Crystal	Case	Functional	Theoretical largest eigenvalue gap in the neighborhood of the Fermi level [eV]	Theoretical electronic gap between occupied and empty levels [eV]
ordered GaTe$_{0.5}$Se$_{0.5}$	free-standing 2D crystal	DFT (LDA)	1.104	1.104